Computed values

* Sc3ZrGaSi2Te (Cmcm), element: Sc: r2SCAN, with a core hole average Sc 2p3/2 binding energy (core-hole method) 398.53 eV, range of Sc 2p3/2 core-level binding energies across sites 0.48 eV